First-principles data

## the aqueous cleavage of the Si-O bond of Si(NHSiH3)2(OH)-OSiH3 (a cluster model of silicon oxynitride) by OH⁻, 3 further explicit waters, etchant at 1 mol/L, associative path
ωB97M-V/SMD//B3LYP-D4 results
remark: this method missed its lab check; the change with temperature is unreliable
ΔG‡ at 80 °C (maximum rise in G from the reactants or any prior minimum): 49.3 kJ/mol
log10 of the Eyring rate constant per bond (s⁻¹) at 80 °C and 1 M etchant: 5.6

## H-elimination step cyclo[CH2CH2CH2CH2CH2CH]* → cyclo[CH2CH2CH2CH2CHCH]* + H* on an Ir(111) slab
harmonic transition-state theory on r²SCAN+rVV10//rev-vdW-DF2 results
remark: the same calculation in rev-vdW-DF2 missed its lab check on barriers
log₁₀ of the forward rate constant k_f (s⁻¹) at 200 °C: 8.0
log₁₀ of the forward rate constant k_f (s⁻¹) at 300 °C: 9.0
log₁₀ of the forward rate constant k_f (s⁻¹) at 400 °C: 9.7
log10 of the backward rate constant in site⁻¹ s⁻¹ at 300 °C and unit coverages: 5.8

## Nb5Te4 (space group No. 87), crystal structure from r2SCAN
DFT-r2SCAN results
ρ₀λ product along a (constant mean free path approximation): 30.3 ×10⁻¹⁶ Ω m²
ρλ along the c axis at constant λ: 16.5 ×10⁻¹⁶ Ω m²
resistivity × mean free path (constant MFP, based on direction-averaged conductivity): 23.7 ×10⁻¹⁶ Ω m²

## isolated system of one neutral cobalt atom and one neutral iodine atom, interaction energy as a fraction of the bare internuclear repulsion, lowest state identified
scalar-relativistic r²SCAN results
remark: not checked against measurements; r2SCAN's free Co atom has a configuration that isn't the lowest in CCSD(T)
interatomic screening function at 1 Å separation: 0.00762
interatomic screening function at 1.1 Å separation: 0.00522
interatomic screening function at 1.2 Å separation: 0.00367
interatomic screening function at 1.3 Å separation: 0.00252
interatomic screening function at 1.4 Å separation: 0.00169
interatomic screening function at 1.5 Å separation: 0.00110

## gaseous RuOF2⁺, quartet, cation of: difluorooxoruthenium
PBE0-D3(BJ)//ωB97X-D3(BJ) results
remark: a ground state's spin is unsure
ΔE_el(quartet → doublet): 0.15 eV

## hydrolysis of the Si-Si bond in SiH2(OH)-SiH3 (a cluster model of silicon) in aqueous solution, microsolvated by 3 additional waters, in pure water, direct adduct-free channel
LC-ωPBE-D3(BJ)/SMD//B3LYP-D4 results
remark: this method missed its lab check
ΔG‡ at 25 °C (maximum rise in G from the reactants or any prior minimum): 117.7 kJ/mol
log₁₀(k_TST/s⁻¹) per bond (pure H₂O, 25 °C): -7.8

## the reaction Ni(CH3CH(CH3)NCHCHNC(CH3)CH3)(iPr-dad)* → Ni(iPr-dad)* + CH3CH(CH3)NCHCHNC(CH3)CH3* on Al/Ni-terminated NiAl(110), iPr-dad: 1,4-diisopropyl-1,4-diazabutadiene
harmonic transition-state theory on optB88-vdW//rev-vdW-DF2 results
remark: the same calculation in rev-vdW-DF2 missed its lab check on barriers; the barrier may be far too high, as the path may not begin at the reactant's lowest pose
log₁₀ of the forward rate constant k_f (s⁻¹) at 200 °C: 3.1
log₁₀ of the forward rate constant k_f (s⁻¹) at 300 °C: 4.7
log₁₀ of the forward rate constant k_f (s⁻¹) at 400 °C: 5.9
log10 of the backward rate constant in site⁻¹ s⁻¹ at 300 °C and unit coverages: 0.4

## diamond cubic Si (space group Fd-3m), N on Si's site, neutral, 1 unpaired electron, N relaxed off the site
PBEsol (partly with r²SCAN force constants) + T-matrix and Boltzmann transport results
remark: the same calculation in r2SCAN missed its lab check; leaves out scattering by the defect's spin or reorientation; from a small supercell, whose images affect the defect strongly; sensitive to a small gap between the defect's levels
κ_lat(300 K) at a defect concentration of 1×10¹⁷ cm⁻³: 131 W/mK
lattice thermal conductivity at room temperature for a defect concentration of 1 × 10¹⁸ cm⁻³: 129 W/mK
phonon contribution to the thermal conductivity at room temperature with 1 × 10¹⁹ defects per cm³: 113 W/mK
κ_ph (T = 300 K, N_def = 1 × 10²⁰ cm⁻³): 68.6 W/mK
300 K lattice thermal conductivity at a defect density of 1E21 cm-3: 26.6 W/mK

## the gas-phase dissociative electron attachment e⁻ + LaCl3(SMe2) → LaCl2(SMe2)⁻ + Cl
r²SCAN-D4//ωB97X-D3(BJ) results
remark: not checked against measurements; a ground state's spin is unsure
0 K thermochemical threshold energy: 4.50 eV

## low-density a-InGaZnO4 model with ρ = 5.53 g·cm⁻³, O atom (bonded to 1 In, 1 Ga and 1 Zn at 1.79 to 2.08 Å), no defects, quench #6
r²SCAN with semicore states results
remark: such values missed their lab check; a learned potential made the glass
¹⁷O NMR quadrupolar coupling parameter C_Q: 5.24 MHz

## decomposition of surface-bound MoH(CO)3 to surface-bound Mo(CO)3 and hydrogen adatom on Mo(110)
r²SCAN+rVV10//rev-vdW-DF2 results
remark: this method puts whole depositions too far uphill
surface reaction energy ΔE, each adsorbate in its own cell: -0.54 eV

## gaseous CoF(OH), name: fluoro(hydroxo)cobalt
CCSD(T)//ωB97X-D3(BJ) results
remark: not checked against measurements; not a one-electron transition, so may not be a spectrum's first strong band
vertical ionisation energy (VIE): 10.50 eV

## AlH(CH3)2Br* dissociation to AlH(CH3)2* + Br* on the (110) face of the γ phase of TiAl, Al-terminated
RPBE//rev-vdW-DF2 results
remark: a bond is so stretched that an adsorbate may be little more than its pieces; the barrier may be far too high, as the path may not begin at the reactant's lowest pose; an earlier saddle may be higher
activation barrier relative to the adsorbed reactant: 0.38 eV

## aqueous half-reaction [Co(NH3)5(H2O)]³⁺ + e⁻ ⇌ [Co(NH3)5(H2O)]²⁺
PBE0-D3(BJ)/SMD//B3LYP-D4 with no outer waters and a literature proton hydration energy results
remark: the same calculation in ωB97M-V/SMD missed its lab check; the method's mean absolute error on like measurements is 0.38 V
standard redox potential (vs. SHE): 0.90 V

## vacuum-separated ZrO2 (111) slab containing 5 cation layers and constructed from the monoclinic structure (space group P21/c), each face with 4 O exchanged for NH per 49 Å²
r²SCAN+rVV10 results
remark: not checked against measurements
avg. bond length of surface N (CN = 4): 2.17 Å
mean QTAIM charge of surface N with 4 nearest-neighbour cations: -1.65 e
average metal–NH bond length of surface μ_3-NH: 2.28 Å
mean net Bader charge of NH bridging 3 cations at the surface: -1.27 e
average metal–NH2 bond length of surface μ_2-NH2: 2.31 Å
mean net Bader charge of NH2 bridging 2 cations at the surface: -0.66 e

## reaction cyclo[C(CH2CH3)CH2CHCHCHCH]* → PhEt* + H* on Ru(10-15), PhEt: ethylbenzene
RPBE//rev-vdW-DF2 results
remark: not checked against measurements
surface reaction energy ΔE, each adsorbate in its own cell: -0.41 eV

## coherently strained W on Ir(111)
DFT-PBEsol results
remark: the same calculation in r2SCAN+rVV10 missed its lab check on wetting
energy change per atom on transferring metal from its unstrained bulk to monolayer 1 (negative when it wets): 0.16 eV
energy per atom to add ML 2, referenced to strain-free bulk metal: 0.36 eV
energy per atom to add ML 3, referenced to strain-free bulk metal: 0.47 eV
Δγ for the first monolayer, bulk-metal reference: 0.40 J m⁻²
first-layer binding energy per atom with respect to isolated gas-phase atoms (positive if bound): 8.99 eV
burial energy per atom of the first monolayer, below the substrate's top layer: -0.95 eV

## Al–amidinate bond cleavage in Al(N(CH3)2)(Me-amd)* yielding Al(N(CH3)2)* + Me-amd* on Al3Sc(111) with Al/Sc termination, Me-amd: N,N'-dimethylacetamidinate
harmonic transition-state theory on rev-vdW-DF2 results
remark: this method missed its lab check on barriers; DFT didn't follow the whole path
log₁₀ of the forward rate constant k_f (s⁻¹) at 200 °C: 1.3
log₁₀ of the forward rate constant k_f (s⁻¹) at 300 °C: 3.0
log₁₀ of the forward rate constant k_f (s⁻¹) at 400 °C: 4.2
log10 of the backward rate constant in site⁻¹ s⁻¹ at 300 °C and unit coverages: 7.5

## Pt(CH3)(CO)* → Pt(CH3)* + CO* on Pt(111)
harmonic transition-state theory on r²SCAN+rVV10//rev-vdW-DF2 results
remark: the same calculation in rev-vdW-DF2 missed its lab check on barriers
log₁₀ of the forward rate constant k_f (s⁻¹) at 200 °C: 9.6
log₁₀ of the forward rate constant k_f (s⁻¹) at 300 °C: 10.2
log₁₀ of the forward rate constant k_f (s⁻¹) at 400 °C: 10.6
log10 of the backward rate constant in site⁻¹ s⁻¹ at 300 °C and unit coverages: 9.7

## gaseous Ta(iPr)Cl4, name: tetrachloro(isopropyl)tantalum
B2GP-PLYP-D3(BJ)//ωB97X-D3(BJ) results
remark: not checked against measurements
vertical ionisation energy (VIE): 9.90 eV
adiabatic ionization energy: 8.38 eV
vertical electron affinity: 1.76 eV
adiabatic electron affinity (AEA): 2.04 eV
anion VDE: 2.30 eV

## gaseous TaOCl3⁻, doublet, anion of: trichlorooxotantalum
ωB97X-D3(BJ) results
minimum Hirshfeld atomic spin population ρ_s(Cl): 0.03
maximum Hirshfeld atomic spin population for Cl: 0.09

## the gas-phase dissociative electron attachment e⁻ + SnClI3 → SnI3 + Cl⁻
ωB97M-V//ωB97X-D3(BJ) results
remark: not checked against measurements
0 K thermochemical threshold energy: -0.17 eV

## H-loss channel forming OF⁻ in DEA to gaseous HOF
ωB97M-V//ωB97X-D3(BJ) results
remark: not checked against measurements
0 K thermochemical threshold energy: 1.95 eV

## amorphous In-Ga-Zn oxide (In:Ga:Zn = 1:1:2), In atom (bonded to 5 O; to 6 O without the defect; 2.52 Å from the defect) at interstitial H (charge +1; as a hydroxyl; nearest metals Zn at 2.3 Å, In at 2.5 Å, Zn at 2.6 Å, In at 2.7 Å and Zn at 3.2 Å)
LAK on r²SCAN geometries results
remark: such values missed their lab check, which had only other elements; a learned potential made the glass
QCC C_Q for In-115: 240 MHz